Crystal & Symmetry & System & Method & Remark & Result \\
\hline
bare C54-TiSi2(001) & - & tricarbonyl(trimethylenemethane)ruthenium adsorbed on a full inhibitor layer of butanal (bound by butanal → C4H7O* + H*; 3.8 per nm²), 1.57 nm² cell, gas at 10 Pa & transition-state theory on rev-vdW-DF2//r2SCAN+rVV10 & not checked against measurements; the inhibitors move aside, over an unknown barrier; the slab has a lower form; with estimated vibrations & log10 of the equilibrium site occupancy (fraction of sites) by the intact molecule at 250 °C, neglecting reactions -8.9 \\
bare TiN(100) & - & reaction HfCl4 → HfCl3* + Cl* at a full inhibitor layer of butanal (bound by butanal → C4H7O* + ½ H2; 5.6 per nm²), 1.78 nm² cell & rev-vdW-DF2//r2SCAN+rVV10 & not checked against measurements; an unconfirmed saddle; its electronic state is in doubt; other bonds change too & transition-state energy relative to the adsorbed state 0.19 eV \\
elementary step cyclo[CH(O)CH2CH2CHCHCH2CH2CH]* → 1,5-COD* + O* over Cu(111) & - & cod: 1,5-cyclooctadiene & optB88-vdW//rev-vdW-DF2 & the same calculation in rev-vdW-DF2 missed its lab check & intrinsic activation energy of the surface step, from the adsorbed reactant 0.70 eV \\
amorphous Al2O3 with 7.2 OH per nm² & - & reaction O-H* + MoO2Cl2 → O-MoO2Cl* + HCl at a full inhibitor layer of methanesulfonic acid (bound by MeSO3H + OH* → CH3SO3* + H2O; 3.6 per nm²), less one molecule per cell,, 1.11 nm² cell & rev-vdW-DF2//r2SCAN+rVV10 & not checked against measurements; one patch of a glass that a learned potential made; the slab has a lower form & apparent barrier (transition state vs. separated reactants) 0.23 eV; transition-state energy relative to the adsorbed state 1.27 eV; overall reaction energy, separated reactants to separated products 0.01 eV \\
clean molybdenum (110) surface & - & ordered monolayer of the phosphonic acid C12H27O3P (R-PO(OH)2 → RPO3H* + ½ H2, R = dodecyl), areal density 3.58 nm⁻², 1-molecule supercell & optB88-vdW on rev-vdW-DF2 geometries & this kind of calculation missed its lab check; such changes were mostly too negative; noisy by about 0.05 eV & change in work function after coating (Δφ) -1.69 eV \\
disilicon dinitride oxide & Cmc21 & point defect O(N), charge -2, spin 1/2, about C1 symmetry, nucleus: N with 3 Si at 1.71 to 1.82 Å, 1.82 Å from the atom with the most spin & HSE06 hybrid DFT & this charge is never the stable one & principal component of A(¹⁴N) with the smallest absolute value 34.4 MHz; nitrogen-14 hyperfine interaction tensor eigenvalue with the middle absolute value 34.9 MHz; largest-magnitude principal value of the ¹⁴N hyperfine tensor 40.4 MHz; core spin-polarisation contribution to the ¹⁴N Fermi contact term -0.99 MHz \\
indium zinc oxide (amorphous, 1 In per 3 Zn) & - & Zn atom (bonded to 4 O; 3.61 Å from the defect) at an O vacancy holding one H (charge -1; as H on metal; the missing O was bonded to 1 In and 3 Zn; nearest metals Zn at 1.9 Å, Zn at 2.0 Å, Zn at 2.1 Å, In at 2.1 Å and Zn at 3.0 Å) & LAK on r2SCAN geometries & such values missed their lab check; a learned potential made the glass; it may ionize in a larger cell; metals trap two of the electrons, and in HSE06 such forms are almost never as stable as charge +1; the sign means little, as η is near 1 & C_Q(⁶⁷Zn) 15.7 MHz \\
indium zinc oxide (amorphous, 1 In per 5 Zn) & - & H atom (neighbours Zn at 1.64 Å (which has 4 O), Zn at 1.66 Å (3 O); nearest O at 2.38 and 2.42 Å) at interstitial H (charge -1; as H on metal; nearest metals Zn at 1.6 Å, Zn at 1.7 Å, Zn at 2.7 Å, Zn at 2.7 Å and Zn at 2.8 Å) & r2SCAN meta-GGA & such values missed their lab check, which had only other elements; a learned potential made the glass; usually not the lowest form at this charge; the sign means little, as η is near 1 & ²H quadrupole coupling constant C_Q 0.047 MHz; EFG asymmetry parameter η 0.95 \\
rutile-phase TiO2 containing 2 Al in place of Ti and 1 vacant O site per 16 formula units & - & most stable configuration found, (110)-oriented film, +1% in-plane biaxial strain, Cm symmetry, axes of the ideal rutile cell, a ≤ b, monodomain, fixed strain, 0 K & r2SCAN+rVV10 with PBEsol's Born charges and ε∞ & this method missed its lab check; the rutile cell can't hold a distortion that may lower it; for one orientation of the dopants; the cell is polar, so this may be a frozen ferroelectric's response; r2SCAN+rVV10 missed a lab check of how strain shifts anatase's soft mode; undoped rutile TiO2 comes out much too soft & field-induced polarization perpendicular to the film at 1 MV/cm, for the softer field polarity 6.10 μC/cm²; capacitive energy density at 1 MV/cm (E ⊥ film plane, softer bias direction) 2.99 J/cm³ \\
gaseous MoCp(OH)2 & - & name: (cyclopentadienyl)dihydroxomolybdenum & binary-encounter-Bethe (BEB) theory on Hartree-Fock orbitals with an ωB97M-V threshold & not checked against measurements; Hartree-Fock's electronic state may differ from DFT's; a ground state's spin is unsure & ionization rate constant Kiz for Maxwellian electrons at Te = 2 eV 9.5e-16 m³/s; ionization rate constant Kiz for Maxwellian electrons at Te = 3 eV 5.4e-15 m³/s; ionization rate constant Kiz for Maxwellian electrons at Te = 5 eV 2.8e-14 m³/s; ionization rate constant Kiz for Maxwellian electrons at Te = 10 eV 1.3e-13 m³/s \\
gas-phase reaction SiHBr3 → SiBr2 + HBr & - & - & PBE0-D3(BJ) & - & transition-state imaginary frequency, given as a positive number 722 1/cm; transition-state Si–Br bond length for the bond being broken 2.735 angstrom; transition-state Si–H bond length for the bond being broken 1.641 angstrom; length of the forming Br-H bond in the transition state 1.722 angstrom \\
electron ionization of gaseous WO with loss of a neutral oxygen atom to leave W⁺ + 2e⁻ & - & - & r2SCAN-D4//ωB97X-D3(BJ) & not checked against measurements; includes a large, rough spin-orbit shift; a ground state's spin is unsure & reaction threshold energy from thermochemistry at 0 K 14.85 eV \\